## ordered Mg0.6Zn0.4O in R-3m
PBE0 results
calculated maximum bandgap in the neighbourhood of the Fermi energy: 5.170 eV
calculated occupied-unoccupied gap: 5.170 eV